First-principles data

A Zn atom (bonded to 4 O at 1.91 to 2.03 Å) in a-InGaZnO4 (low density, 5.53 g/cc) (melt-quench model no. 2, without defects) was studied in r2SCAN with semicore states (remark: such values missed their lab check; a learned potential made the glass), where its C_Q (e²qQ/h) of ⁶⁷Zn equals 19.9 MHz. A Zn atom (bonded to 5 O at 1.94 to 2.26 Å) in amorphous InZnO_x (In/Zn = 2/1) (melt-quench model no. 1, without defects) was studied in r2SCAN (remark: such values missed their lab check; a learned potential made the glass), where its C_Q (e²qQ/h) of ⁶⁷Zn equals 21.3 MHz and its EFG asymmetry parameter η equals 0.46. A Zn atom (bonded to 4 O and 1 H; to 4 O without the defect; 1.73 Å from the defect) at interstitial H (charge -1; as H on metal; nearest metals Zn at 1.6 Å, Zn at 1.7 Å, Zn at 2.9 Å, Ga at 3.2 Å and In at 3.5 Å) in amorphous mixed oxide of indium, gallium and zinc in the atomic proportions 1:1:4 was studied in HSE06 on r2SCAN geometries (remark: such values missed their lab check; a learned potential made the glass; usually not the lowest form at this charge; includes a lasting rearrangement of the glass), where its C_Q (e²qQ/h) of ⁶⁷Zn equals 11.0 MHz. A Zn atom (bonded to 4 O; 3.22 Å from the defect) at an O vacancy (charge 0; the missing O was bonded to 3 Ga; nearest metals Ga at 1.5 Å, Ga at 1.7 Å, Ga at 2.7 Å, Zn at 3.1 Å and Zn at 3.2 Å) in amorphous Ga-Zn oxide (Ga:Zn = 1:1) was studied in HSE06 on r2SCAN geometries (remark: such values missed their lab check; a learned potential made the glass), where its C_Q (e²qQ/h) of ⁶⁷Zn equals -26.7 MHz. A Zn atom (bonded to 4 O; 3.47 Å from the defect) at interstitial H (charge -1; as a hydroxyl; nearest metals Zn at 2.5 Å, Zn at 2.6 Å, In at 2.6 Å, In at 2.8 Å and Ga at 2.8 Å) in amorphous In-Ga-Zn oxide (In:Ga:Zn = 2:1:1) was studied in HSE06 on r2SCAN geometries (remark: such values missed their lab check; a learned potential made the glass; metals trap two of the electrons, and in HSE06 such forms are almost never as stable as charge +1; includes a lasting rearrangement of the glass; the sign means little, as η is near 1), where its C_Q (e²qQ/h) of ⁶⁷Zn equals -28.4 MHz. A Zn atom (bonded to 4 O at 1.90 to 2.10 Å) in amorphous In-Ga-Zn oxide (In:Ga:Zn = 2:1:2) (defect-free, quenched sample 3) was studied in LAK on r2SCAN geometries (remark: such values missed their lab check; a learned potential made the glass), where its C_Q (e²qQ/h) of ⁶⁷Zn equals -24.0 MHz. Within r2SCAN, a Zn atom (bonded to 5 O at 1.92 to 2.44 Å) in amorphous mixed oxide of indium, gallium and zinc in the atomic proportions 1:1:2 (melt-quench model no. 2, without defects) (remark: such values missed their lab check; a learned potential made the glass) is found to have a C_Q (e²qQ/h) of ⁶⁷Zn of 21.1 MHz and an EFG asymmetry parameter η of 0.41. A Zn atom (bonded to 4 O; 2.67 Å from the defect) at interstitial H (charge -1; as H on metal; nearest metals Zn at 1.6 Å, In at 2.1 Å, Zn at 2.6 Å, Zn at 2.7 Å and Zn at 3.1 Å) in amorphous In-Ga-Zn oxide (In:Ga:Zn = 3:1:2) was studied in r2SCAN (remark: such values missed their lab check; a learned potential made the glass; usually not the lowest form at this charge), where its C_Q (e²qQ/h) of ⁶⁷Zn equals 33.8 MHz and its EFG asymmetry parameter η equals 0.06.